DFT results

* C on Si's site near the interface of SiO2 on Si(001) (model 3), d = 1.4 Å from interface 2 into a-SiO₂, local coordination 4 × O: DFT-HSE06 (remark: one site in one model; this method missed its lab check) C-13 isotropic hyperfine constant (A_iso) on the maximum-spin atom, charge state -1 94.1 MHz
* Si vacancy near the interface of nitrided SiO₂ on the polar faces of 4H-SiC, 5.8 Å into the 4H-SiC from interface 1, the Si face, (0001), of 4H-SiC against nitrided SiO2, at a site bonded to 4 C: DFT-HSE06 (remark: one site in one model; this method missed its lab check) C-13 isotropic hyperfine constant (A_iso) on the maximum-spin atom, charge state -3 133.4 MHz
* carbon substituting for oxygen together with added hydrogen near the amorphous Al₂O₃/amorphous InGa₃Zn₂O₈ interface, at a depth of 1.0 Å in amorphous InGa₃Zn₂O₈ from interface 1: DFT-HSE06 (remark: one site in one model; this method missed its lab check) C-13 isotropic hyperfine constant (A_iso) on the maximum-spin atom, charge state 0 106.1 MHz